- wurtzite GaN (space group P63mc), nitrogen vacancy complexed with an oxygen atom occupying a nitrogen lattice site, charge +1, spin 1/2, about Cs symmetry, nucleus: Ga with 2 N at 1.96 Å and 1 O at 2.10 Å, with the most spin: DD-PBE0 on HSE06 geometries C_Q(⁶⁹Ga) 48.3 MHz, net unpaired spin inside the atomic Voronoi polyhedron 0.216 electrons